First-principles data

gas-phase dissociation SiH2Me2 → SiH2Me + CH3
functional: CCSD(T)//ωB97X-D3(BJ)
remark: not checked against measurements
bond cleavage energy at 0 K: 3.81 eV

gas-phase dissociation GaMe(NHMe) → Ga(NHMe) + CH3
functional: PBE0-D3(BJ)//ωB97X-D3(BJ)
remark: not checked against measurements
bond cleavage energy at 0 K: 1.18 eV

gas-phase dissociation SiMe3(nPr) → SiMe3 + nPr
functional: CCSD(T)//ωB97X-D3(BJ)
remark: not checked against measurements
bond cleavage energy at 0 K: 3.82 eV

the gas-phase dissociation Hdmap → CH2NMe2 + CH3CHOH, parent molecule: 1-dimethylamino-2-propanol
functional: PBE0-D3(BJ)//ωB97X-D3(BJ)
remark: not checked against measurements
bond cleavage energy at 0 K: 3.18 eV

gas-phase dissociation SnCl3(OMe) → SnCl3 + OCH3
functional: r2SCAN-D4//ωB97X-D3(BJ)
remark: not checked against measurements
bond cleavage energy at 0 K: 2.78 eV

gas-phase dissociation MoEtCl → MoCl + C2H5
functional: B2GP-PLYP-D3(BJ)//ωB97X-D3(BJ)
remark: not checked against measurements
bond cleavage energy at 0 K: 2.53 eV

gas-phase dissociation MeN=CH2 → H2CN + CH3, parent molecule: N-methylmethanimine
functional: PBE0-D3(BJ)//ωB97X-D3(BJ)
remark: not checked against measurements
bond cleavage energy at 0 K: 3.01 eV

removal of one hydrogen atom from an isolated SnHF molecule to leave SnF
functional: PBE0-D3(BJ)//ωB97X-D3(BJ)
remark: not checked against measurements
bond cleavage energy at 0 K: 2.45 eV

removal of one chlorine atom from an isolated ZrCl3 molecule to leave ZrCl2
functional: PBE0-D3(BJ)//ωB97X-D3(BJ)
remark: not checked against measurements
bond cleavage energy at 0 K: 5.21 eV

removal of one iodine atom from an isolated SiHClI molecule to leave SiHCl
functional: PBE0-D3(BJ)//ωB97X-D3(BJ)
remark: not checked against measurements
bond cleavage energy at 0 K: 2.15 eV

gas-phase dissociation RuEt(CO)2 → RuEt(CO) + CO
functional: ωB97M-V//ωB97X-D3(BJ)
remark: not checked against measurements
bond cleavage energy at 0 K: 1.73 eV

gas-phase dissociation GeCl3(dmae) → GeCl2(dmae) + Cl, dmae: 2-dimethylaminoethoxo
functional: B2GP-PLYP-D3(BJ)//ωB97X-D3(BJ)
remark: not checked against measurements
bond cleavage energy at 0 K: 3.56 eV